Calculated properties

Within r2SCAN+rVV10, the etch step (*N)2SiF2 + PF3(g) → (*N)SiF3 + *N(PF2) (PF3 breaking the Si-N back bond; once the site has reacted with 1 HF; the site also has a dative bond to *NH2) on NH2/NH-terminated β-Si3N4(0001) (6.0 NH2/nm², 6.0 NH/nm²) (1.50 nm² cell) (remark: other bonds change too) is found to have a product Si-F bond length (new bond) of 1.71 Å and a product N-P bond length (new bond) of 1.82 Å.
Within r2SCAN+rVV10, the etch step (*Ge)(*Si)SiF2 + F2(g) → (*Ge)SiF3 + *SiF (F2 breaking the Si-Si back bond; once the site has reacted with 1 F2) on Si0.5Ge0.5(100)-(2×1), with one F on each dimer atom (at the Si that starts bonded to F at 1.59, F at 1.59, Si at 2.34 and Ge at 2.38 Å, whose 2.34 Å bond breaks, 1.22 nm² cell) (remark: one random arrangement of the alloy) is found to have a shorter of the two new Si-F bond lengths in the product of 1.61 Å and a longer new Si-F bond, product-state length of 1.64 Å.
Within r2SCAN+rVV10, the etch step (*Si)(*SiH)2Si(OH) + HF(g) → (*SiH)2SiF(OH) + *SiH (HF breaking the Si-Si back bond) on Si(110), with one H on each top Si atom (1.25 nm² cell) is found to have a product Si-F bond length (new bond) of 1.61 Å and a product Si-H bond length (new bond) of 1.49 Å.
Within r2SCAN+rVV10, the etch step (*O)3Si(NH2) + HF(g) → (*O)2SiF(NH2) + *OH (HF breaking the Si-O back bond) on α-cristobalite SiO2(101) with 4.9 NH2 per nm² (1.63 nm² cell) (remark: the surface is metastable, as it has a lower form) is found to have a product Si-F bond length (new bond) of 1.61 Å and a product O-H bond length (new bond) of 0.96 Å.